DFT results

compound; space group; system; theory; remark; result; expt.
Pb₃Hg₂Se₃Te₂; Cm, #8; -; r²SCAN; "doubtful: this method may have relaxed the cell to another structure than the given one; without LO-TO splitting"; highest zone-center phonon 154 cm-1; -
Cd2AsI; I-42d; -; GGA-PBEsol; -; "elastic constant C33 47.33 GPa; elastic constant C44 14.12 GPa; Poisson's ratio (Hill average) 0.360; longitudinal speed of sound in a polycrystal 2.962 km/s; transverse speed of sound in a polycrystal 1.384 km/s; elastic Debye temperature 144.8 K"; -
K2TiRuO6; Fm-3m; -; r²SCAN+D3(BJ)-ATM; -; formation energy -2.02 eV/atom; -
hafnium iridium boride HfIr₂B₂; I4/mmm, #139; -; GGA-PBEsol; -; bulk modulus 290 GPa; -
intermetallic Ag₇Sn; Fm3̄m, #225; -; GAM; -; lowest optical phonon at the zone centre (negative if imaginary) 68.08 cm⁻¹; -
intermetallic RuPt; I4₁/amd, #141; -; r²SCAN; -; volume 14.3 Å³/atom; -
Mg2CdZn2O5; I-4m2; -; MS-PBEl; -; formation energy -1.74 eV/atom; -
magnesium scandium hafnium oxide MgSc₂HfO₆; R3, #146; -; MVS; doubtful; electron effective mass 2.36 m_e; -
intermetallic Mg₂ScPd; F4̄3m, #216; -; r²SCAN; -; volume 18.8 Å³/atom; -
CdB₂O₄ (cadmium metaborate); Cccm, #66; -1.6% uniaxial strain along [100]; HSE; -; calculated band gap 4.88 eV; -
AgAlO2; I-42d; -; r²SCAN+D4; -; calculated band gap 1.14 eV; AgAlO2 (β, cristobalite type): band gap = 2.83 eV
intermetallic Mg₂Pd₃Sn; P3̄m1, #164; -; PET-OMAD-S (machine-learned potential); -; bulk modulus 111 GPa; -